A neutral Ir_Rh center in FeIrRhPd (P4mm) (32-atom simulation cell, with respect to the elemental phases) was studied in mBEEF (remark: doubtful: it includes the strain energy of another functional's geometry), where its formation energy equals 0.17 eV.
A Cu_Mg center (12-fold site) in Mg6ZnIn2 (P-62m) (1-in-18 replacement) was studied in PBEsol, where its substitution energy equals 0.46 eV.
Within r²SCAN+rVV10, LaLu3Al4O12 (Im-3m) is found to have a computed band gap of 3.70 eV.
A neutral V_Ge center in Li2SnGeS4 (Cm) (32 atoms per supercell) was studied in r²SCAN0, where its computed widest gap near the Fermi level equals 2.228 eV and its computed gap between filled and empty levels equals 2.228 eV.
Within N12, a neutral Co_i center in 4H-SiC (72 atoms per supercell) is found to have a net spin moment of the cell of 1 μB and a largest spin moment on one atom of 0.592 μB.
A neutral Cd vacancy (site 4 of 5) in Cd8Se3Te5 (Cm) (32-atom cell, from the pure elements) was studied in r²SCAN, where its formation energy equals 3.09 eV.
The (11-20) surface plane of FrZnAs (P-6m2) (film 6.4 angstroms in thickness) was studied in HSE06, where its surface energy equals 0.28 J/m2.
LuScCl4Br2 (C2) was studied in HSE06+D3(BJ), where its computed band gap equals 4.85 eV.
RhPtAl2 (P4/mmm) was studied in MACE-MPA-0 (machine-learned potential), where its bulk modulus equals 201 GPa.
Within r²SCAN+rVV10, a vanadium atom occupying a Nb lattice site in Nb2In (I4/mmm) (1-in-18 replacement) is found to have a substitution energy of 0.29 eV.
Within r²SCAN, TiTaVNbO8 (Pmm2) is found to have a magnetic moment of 0.24 μB/atom.
YInSe3 (P2_1/m) was studied in BEEF-vdW (remark: doubtful: it includes the strain energy of another functional's geometry), where its formation energy equals -1.19 eV/atom.
Within r²SCAN, a Mo_Zr center in ZrB2 (P-3m1) (1-in-18 replacement) is found to have a substitution energy of 2.59 eV.
MgCdHg2S4 (P-4m2) was studied in HSE06, where its computed band gap equals 1.62 eV.
The (100) surface plane of CsAgBiCl6 (C2) (film 10.7 angstroms in thickness) was studied in HSE06 (remark: doubtful: the cells may differ in a second way, such as a distortion that only some of them made, so their differences needn't come from the stated change), where its work function equals 6.28 eV.
ScInGaCrO6 (R3) was studied in LDA+U, where its largest spin moment on one atom equals 2.826 μB.
The (010) surface plane of TiIrGe (Pnma) (film 7.9 angstroms in thickness) was studied in HSE06 (remark: doubtful: it includes the strain energy of another functional's geometry), where its surface energy equals 2.00 J/m2.
Within PBEsol, a neutral Nb_Al center (site 6 of 6) in ordered Ta0.25Nb0.75Al3 (P2/m) (32-atom simulation cell, with respect to the elemental phases) is found to have a formation energy of 1.31 eV.
Within WC, RbCo3O6 (C2/m) is found to have a magnetic moment of 0.18 μB/atom.
A Cd_Ga center in Ti4GaN2 (Cmcm) (1-in-6 replacement) was studied in SevenNet-0 (machine-learned potential), where its substitution energy equals 1.55 eV.
TiAuZnAl (P2/m) was studied in PBEsol, where its bulk modulus equals 135 GPa.
A neutral Ca_Au center in Ca3Mg2Au3 (P-31m) (48 atoms per supercell) was studied in OFR2, where its density of states within about 0.4 eV of the Fermi level equals 0.544 states/eV per atom.
The (100) surface plane of MgPb2SSe2 (Imm2) (film 6.1 angstroms in thickness) was studied in LDA (remark: doubtful: it includes the strain energy of another functional's geometry), where its surface energy equals 0.85 J/m2.
Within r²SCAN, a Sn_Au center in purple plague (AuAl2) (Sn doping level: 12.5%) is found to have a density of states within about 0.4 eV of the Fermi level of 0.220 states/eV per atom.